Formula, Symmetry, Method, DOS within ~0.2 eV of E_F [states/eV per atom], avg. Fermi velocity v_F [10⁵ m/s]
LiNiOS, #156, GGA-PBEsol, 0.525, 3.100